DFT results

crystal & space group & method & V/N [Å³ per atom] \\
\hline
Ga6PNSb4 & C222, orthorhombic & HSE06 & 23.8 \\
TiNbAlN & P-6m2, hexagonal & MS2 & 13.5 \\